First-principles data

According to r²SCAN, monoclinic Ga₂SbTeSe₃ (Cm, No. 8) (remark: doubtful: the cell and its end members may not have kept one structure) has an energy of mixing from Ga2SbSe4 and Ga2SbTe4 in the I4/m structure of -0.106 meV/atom.